{"formula": "P63/mmc La(0001) on P42/nmc HgI2(001)", "xc": "r2SCAN+rVV10", "shortest distance across [Å]": 3.14, "interface dipole [eV]": -1.15}
{"formula": "β-Al0.75Ga1.25O3/β-Al1.25Ga0.75O3 on β-Al0.75Ga1.25O3(010)", "xc": "a dielectric-dependent hybrid+SOC", "remark": "this method failed a lab check: barrier for holes", "hole barrier from the first layer into the second [eV]": 0.078}
{"formula": "3C-SiC(110) with a HfMo2 overlayer", "xc": "r2SCAN with HSE06 band edges", "remark": "this method failed its lab check", "electron barrier [eV]": 0.27, "hole barrier [eV]": 1.95}
{"formula": "P63/mmc Zr(0001) on Fm-3m Co(111)", "xc": "r2SCAN+rVV10", "work of separation [J/m²]": 4.54, "shortest distance across [Å]": 2.48, "contact potential [eV]": -0.83}
{"formula": "6H-SiC(0001) with an Er3Si5 overlayer", "xc": "r2SCAN", "interface energy [J/m²]": 1.24}
{"formula": "Ti2AlN(10-10)/Nb2AlC(10-10)", "xc": "r2SCAN+rVV10", "work of separation [J/m²]": 4.49, "shortest distance across [Å]": 2.11, "contact potential [eV]": -0.16}
{"formula": "InAlAs2(110) with a Ni3Ge overlayer", "xc": "r2SCAN", "interface energy [J/m²]": 0.95}
{"formula": "W(110) on MgAl2O4(001) (spinel structure)", "xc": "r2SCAN+rVV10", "remark": "this method failed a lab check: a work of adhesion's change between two substrates", "work of separation [J/m²]": 1.02, "work of adhesion (at most twice the metal's surface energy) [J/m²]": 1.02, "contact angle [degrees]": 138}
{"formula": "Fe(110)/AgAlTe2(110)", "xc": "r2SCAN+rVV10", "remark": "this method failed a lab check: work of separation", "work of separation [J/m²]": 1.83}
{"formula": "MgSiAs2(001) on InGaAs2(001) [zincblende (100)], coincidence cell 2", "xc": "r2SCAN+rVV10 with HSE06 band edges", "remark": "not checked against measurements", "valence offset (film less substrate) [eV]": -0.48, "conduction offset (film less substrate) [eV]": 0.72}
{"formula": "GaP0.375Sb0.625–In0.5625Ga0.4375As heterointerface, pseudomorphic on InP(001)", "xc": "HSE06+SOC", "electron barrier from the first layer into the second [eV]": -0.751, "hole barrier from the first layer into the second [eV]": 0.373, "computed first layer's gap [eV]": 0.979, "computed second layer's gap [eV]": 0.601}
{"formula": "AlAs0.3125P0.6875–Al0.4375Ga0.5625As heterointerface, pseudomorphic on GaAs(001)", "xc": "HSE06+SOC", "electron barrier from the first layer into the second [eV]": 0.582, "hole barrier from the first layer into the second [eV]": -0.547, "computed first layer's gap [eV]": 1.880, "computed second layer's gap [eV]": 1.916}
{"formula": "R-3m CuAlO2(01-12) on Pm-3m CsBr(110)", "xc": "r2SCAN+rVV10 with HSE06 band edges", "valence offset (film less substrate) [eV]": 1.45, "conduction offset (film less substrate) [eV]": -0.62}
{"formula": "I4/mmm Pt2Si(101) on Fd-3m YRh2(111)", "xc": "r2SCAN+rVV10", "work of separation [J/m²]": 3.38, "shortest distance across [Å]": 2.57, "contact potential [eV]": 1.29}
{"formula": "VN(110) (rock salt type)–Ir(001) interface", "xc": "r2SCAN+rVV10", "work of separation [J/m²]": 4.11, "work of adhesion (at most twice the metal's surface energy) [J/m²]": 4.11, "contact angle [degrees]": 81, "spacing [Å]": 1.89}
{"formula": "W(110) on SnO2(100) (rutile structure)", "xc": "r2SCAN+rVV10", "remark": "the interface didn't stay intact; this method failed its lab check", "work of separation [J/m²]": 3.56, "work of adhesion (at most twice the metal's surface energy) [J/m²]": 3.56, "contact angle [degrees]": 95}